* Y2TeS in R3m, no. 160: a learned potential, quasi-harmonic to first order, on a structure that the potential relaxed and DFT didn't orientationally averaged coefficient of linear thermal expansion α at room temperature from a machine-learned interatomic potential 10.0 ppm/K, MLIP-predicted mean CLTE, 300 K to 1000 K 10.5 ppm/K, Grüneisen parameter γ at room temperature (MLIP) 1.59, (∂P/∂T)_V at room temperature from a machine-learned interatomic potential 2.54 MPa/K, axial thermal expansivity along a at room temperature using a machine-learned force field 10.1 ppm/K, αb (300 K, MLIP) 10.1 ppm/K
* GaCo3Pr3 in Cmcm, no. 63: PBEsol (remark: 4f moments left out) magnetic moment 0.0 μB per atom
* Bi3PaBa2 in Fddd, no. 70: the filling of voids (a learned potential's choice of filling) number of N atoms inserted per formula unit 1
* Sr5B3O9Br in C222_1, no. 20: diffusion Monte Carlo on cohesion (with LDA's fixed nodes, against r²SCAN) change in cohesive energy on going from DFT to diffusion QMC -0.09 eV atom⁻¹
* huntite-type LaFe3B4O12: r²SCAN+U maximum on-site magnetic moment 4.03 μ_B, Js 0.00 T, energetic preference for ferromagnetism over the lowest-lying alternative ordering -18 meV per magnetic atom
* Sn2TiO6 in P4_2/mnm, no. 136: r2SCAN magnetic moment 0.0 μB per atom
* V2LiNaO6(20-1) surface in C2/c, no. 15: r2SCAN surface energy γ 0.5 J/m^2
* CaP in P-62m, no. 189: r2SCAN magnetic moment 0.0 μB per atom
* chalcopyrite AlLiTe2: r²SCAN+rVV10 cell volume per atom 30 Å3/atom
* walstromite (Ca2BaSi3O9): derived from diffusion Monte Carlo on cohesion (with LDA's fixed nodes) and from the RPA on formation and cohesion (on r²SCAN's orbitals) RPA underestimation of the cohesive energy 0.30 eV atom⁻¹
* tau4-Al3FeSi2(110) surface in Pbcn, no. 60, nonmagnetic calculation: PBEsol surface energy γ 1.4 J/m^2
* Hg3AsBr3 in P-3m1, no. 164: HSE06 calculated band gap 1.5 eV
* Cu2GeTeS2 in Imm2, no. 44: r2SCAN D_calc 5.19 g/cc, E_compound − E_competing phases 25 meV per atom, cohesive energy (E_coh) 3.61 eV atom⁻¹
* C6H14N4 in P2_1/c, no. 14: r²SCAN+rVV10 cell volume per atom 7 Å3/atom
* MgSn(BO3)2 in R-3: the RPA on a reaction (on r²SCAN's orbitals) average discharge voltage to a 1.5 V cutoff vs. Li metal (RPA) 2.04 V
* B20 MnSi in P213, double counting: fixed, bands: r2scan, kelvin: 300: r²SCAN+DMFT at 300 K with a fixed double counting spectral weight on magnetic ions normalised to the total at the poorer edge of the DMFT energy gap, assigned 0 if there is no gap or a broad band sets it 0.00 %
* Al2GeSe in I-42d, no. 122: r2SCAN modulus of rigidity (G) 36 GPa, E 90 GPa
* KCs2AsF6 in Fm-3m, no. 225: r2SCAN cell volume per atom 20 Å3/atom
* Cu11Mn13O32 in C2/m: HSE06 calculated band gap 0.4 eV
* Al2MnCr3(110) surface in P4mm, no. 99: r2SCAN surface energy γ 1.7 J/m^2
* MgBa2SeO6 in Fm-3m, no. 225: AFQMC on cohesion (against r²SCAN) change in cohesive energy on going from DFT to auxiliary-field QMC -0.01 eV atom⁻¹
* RbKS in F-43m: r²SCAN+rVV10 E_f -1.2 eV atom⁻¹
* CuCoLa3 in P-1, no. 2: r2SCAN E_f 0.0 eV atom⁻¹
* VCs2P4O13 in I4mm, no. 107: r²SCAN+U E_f -2.5 eV atom⁻¹
* CoSb2O3Br2 in P-1, no. 2: r²SCAN+U+rVV10 maximum on-site magnetic moment 2.55 μ_B, Js 0.00 T, energetic preference for ferromagnetism over the lowest-lying alternative ordering -4 meV per magnetic atom
* Al5GaFe6 in Cmmm, no. 65: r2SCAN E_f -0.2 eV atom⁻¹
* Cu2GeSe2S in Cmc2_1, no. 36: r2SCAN magnetic moment 0.0 μB per atom
* C14 WBe2 in P63/mmc: r2SCAN modulus of rigidity (G) 185 GPa, E 437 GPa
* K2Mg3S4 in P2/c: HSE06 calculated minimum vertical gap between the valence and conduction bands 4.34 eV
* BeZnO2 in I-42d, no. 122: AFQMC on the volume (with the RPA's size correction) AFQMC bulk modulus 158 GPa, V_AFQMC 9.07 Å3/atom, relative AFQMC correction to the equilibrium volume 1.2 %
* MgSr2TeO6 in C2/m, no. 12: AFQMC on cohesion (with the RPA's size correction) AFQMC atomization energy per atom 4.966 eV atom⁻¹, correlation share of E_coh 42 %
* Mn2SbO6As in Pnma, no. 62: r²SCAN+U E_f -1.8 eV atom⁻¹